ZnO (wurtzite), Cd content 8.33% of cation sites, (0001) thin film under -1% biaxial strain, one quasirandom Zn44Cd4O48 supercell | PBEsol (remark: not checked against measurements; the gap is narrow, which makes responses unsure) | static dielectric constant perpendicular to c at fixed strain 10.44 | κ33 (static, fixed strain) 11.20
Ca/Sn co-substituted wurtzite AlN with cation-site fractions of 25% Ca and 25% Sn, fully relaxed Al24Ca12Sn12N48 supercell, one special quasi-random structure | HSE06 | static dielectric constant perpendicular to c at fixed strain 9.96 | κ33 (static, fixed strain) 11.65